Computed values

Cd2Zn3S3Se2 in R3m, #160 | vdW-DF3-opt2 (remark: doubtful: it includes the strain energy of another functional's geometry) | formation energy: -0.70 eV/atom
TiZrC in R-3m, #166 | DFT (PBEsol) | calculated band gap: 0.00 eV
Mg2CuAlSe4 in I-42m, #121, under biaxial strain of +1.5% in the (100) plane | r²SCAN+D4+SOC | calculated smallest direct gap: 1.933 eV
AgSnGaF6 in P3, #143, under biaxial strain of +1.5% in the (0001) plane | DFT (PBEsol) (remark: without LO-TO splitting) | highest zone-center phonon: 494 cm-1
Hg2InAlCl4 in Cm, #8 | DFT (PBEsol) | volume: 29.9 Å³/atom
Zr2Hf3Ir in R-3m, #166, at the lattice parameters of Zr2Ti3Ir | r2SCAN meta-GGA | density of states within about 0.2 eV of the Fermi level: 0.738 states/eV per atom | Drude plasma energy (mean over directions): 3.665 eV | Drude plasma energy (in the basal plane): 3.395 eV | Drude plasma energy (along c): 4.153 eV | resistivity times mean free path, ρλ (mean over directions): 15.83 10⁻¹⁶ Ω m² | resistivity times mean free path, ρλ (in the basal plane): 17.69 10⁻¹⁶ Ω m²
GaAl5P6 in P-4m2, #115, under an applied pressure of 2 GPa | DFT (PBEsol) (remark: without LO-TO splitting) | highest zone-center phonon: 489 cm-1
TiAgB in Cmcm, #63 | HSE06 hybrid DFT | volume: 12.6 Å³/atom